one added water molecule (whole or as two hydroxyls) in amorphous InGaZnO4 of low density (4.75 g/cm³), at a site beside a void where it rests at charge 0 as two hydroxyls, with O bonded to Zn at 2.08 Å, Zn at 2.13 Å, Zn at 2.16 Å, and O bonded to Zn at 1.99 Å, In at 2.12 Å by HSE06 (relaxed in HSE06) (remark: a learned potential made the glass; not checked against measurements, and a related check on crystals missed; one site in one model) -> energy as two hydroxyls less that as the whole molecule -1.06 eV
one added water molecule (whole or as two hydroxyls) in amorphous Ga-Zn oxide (Ga:Zn = 2:1), at a site beside a void where it rests at charge 0 as two hydroxyls, with O bonded to Zn at 1.99 Å, Zn at 2.00 Å, Zn at 2.18 Å, and O bonded to Zn at 2.01 Å, Zn at 2.04 Å, Ga at 2.12 Å by hybrid DFT (HSE06) (remark: a learned potential made the glass; not checked against measurements, and a related check on crystals missed; one site in one model) -> energy as two hydroxyls less that as the whole molecule -1.01 eV
one added water molecule (whole or as two hydroxyls) in amorphous In-Zn oxide (In:Zn = 1:2), at a site beside a void where it rests at charge 0 as two hydroxyls, with O bonded to Zn at 1.95 Å, In at 2.19 Å, Zn at 2.29 Å, and O bonded to Zn at 1.96 Å, Zn at 1.98 Å, Zn at 2.46 Å by hybrid DFT (HSE06) (remark: a learned potential made the glass; not checked against measurements, and a related check on crystals missed; one site in one model) -> energy as two hydroxyls less that as the whole molecule -1.12 eV
single H2O inserted into amorphous In-Ga-Zn oxide (10:1:1 cation ratio) as an intact molecule or an OH pair, at a site beside a void where it rests at charge 0 as two hydroxyls, with O bonded to In at 2.12 Å, In at 2.29 Å, In at 2.30 Å, and O bonded to In at 2.09 Å, In at 2.14 Å by DD-PBE0 (remark: a learned potential made the glass; not checked against measurements, and a related check on crystals missed; one site in one model) -> energy as two hydroxyls less that as the whole molecule -0.31 eV